Calculations on ZrPtIn2 (Cmcm) with r²SCAN yield a volume-normalised absorption cross-section of a small spherical particle in water over 400–700 nm of 15 μm²/μm³ and a volume-normalised absorption cross-section of a small spherical particle in water over 700–1350 nm of 4.3 μm²/μm³.
With r²SCAN, we obtain for the calcium gallium nitride Ca4Ga2N (No. 141) a volume-normalised absorption cross-section of a small spherical particle in water over 400–700 nm of 18 μm²/μm³ and a volume-normalised absorption cross-section of a small spherical particle in water over 700–1350 nm of 4.7 μm²/μm³.
Calculations on intermetallic LaRhPt4 (No. 65) with r²SCAN yield a volume-normalised absorption cross-section of a small spherical particle in water over 400–700 nm of 13 μm²/μm³ and a volume-normalised absorption cross-section of a small spherical particle in water over 700–1350 nm of 3.7 μm²/μm³.
Calculations on the lanthanum gold zinc germanide La2Au4ZnGe3 (No. 115) with r²SCAN yield a volume-normalised absorption cross-section of a small spherical particle in water over 400–700 nm of 16 μm²/μm³ and a volume-normalised absorption cross-section of a small spherical particle in water over 700–1350 nm of 7.0 μm²/μm³.